Compound & Space group & Case & Theory & Remark & Result \\
\hline
orthorhombic Mo1 S8 Ta1 Ti2 & Imm2 & - & r2SCAN+D3(BJ) & doubtful: it includes the strain energy of another functional's geometry & formation energy per atom -1.27 eV/atom \\
WRh & P4/mmm & - & WC & - & average DOS within approximately ±0.2 eV of the Fermi level 0.498 states/eV per atom; average band velocity magnitude at EF 7.166 10⁵ m/s \\
Ruddlesden-Popper Sr3Fe2O6 & I4/mmm & (101) surface, 11.2 Å film & r2SCAN+rVV10 & not the ground state & average DOS within approximately ±0.2 eV of the Fermi level 0.146 states/eV per atom; spin polarization ratio near the Fermi energy -43.81 %; highest spin magnetic moment among all atomic sites 3.773 μB \\
AlB2-type magnesium diboride & - & substitutional Re on the Mg site, 1 out of 24 & GGA-PBEsol & - & average DOS within approximately ±0.4 eV of the Fermi level 0.225 states/eV per atom \\
ScZrZn2 & Cmcm & (010) surface, 9.3 Å film & r²SCAN & - & average nearest-neighbor distance 2.829 Å; slab thickness between the outermost nuclei 7.341 Å; minimum interatomic distance 2.797 Å \\
LiAgCl2 & I-42d & neutral Li vacancy, 32-atom cell, from the pure elements & HSE & doubtful: it includes the strain energy of another functional's geometry & defect formation enthalpy ΔHf 4.94 eV \\
orthorhombic Cs1 F4 Fe1 & Pbcm & substitutional Co on the Fe site, 12.5% Co substitution & GGA-PBEsol & not the ground state; doubtful: the moment doesn't fit the electron count, so bands are partly filled on this k-mesh & theoretical largest gap near EF 0.201 eV; theoretical E_gap (HOMO-LUMO) 0.000 eV \\
monoclinic Br6 Re1 Tl2 & C2/m & two-dimensional crystal, layer number N = 1 & vdW-DF2 & not the ground state & theoretical band-gap energy 0.75 eV \\